Tl$_{2}$BaSn$_{2}$Te$_{4}$ (space group C2/m, No. 12), [010] axis strained uniaxially by -3%
functional: r2SCAN+rVV10
volume: 35.4 Å³ per atom

CsYHgF$_{6}$ (space group P312, No. 149), [0001] axis strained uniaxially by +2%
functional: DFT-HSE06
computed smallest direct gap: 5.431 eV

MgLi$_{2}$SnTe$_{4}$ (space group I$\bar{4}$, No. 82), at a pressure of 2 GPa
functional: PET-OMAD-S (machine-learned potential)
volume: 30.0 Å³ per atom

SrPbFeBiO6 (space group F-43m)
functional: DFT-PBEsol
remark: not the ground state
volume: 13.4 Å³ per atom

Ti$_{2}$PtAuIn$_{2}$ (space group P$\bar{6}$m2, No. 187)
functional: BEEF-vdW
energy of formation: -0.33 eV per atom

V2C (space group R-3m)
functional: DFT (LDA)
density of states within about 0.2 eV of the Fermi level: 0.914 states/eV per atom
mean Fermi velocity: 2.439 10⁵ m/s

LaPt2Ge2 (space group I4/mmm), on the lattice of LaNi2Ge2
functional: DFT-PBEsol
resistivity times mean free path, ρλ (along c): 9.021 10⁻¹⁶ Ω m²

Sr$_{2}$CdI$_{6}$ (space group C2/m, No. 12)
functional: rVV10
mean electron mass: 0.33 electron masses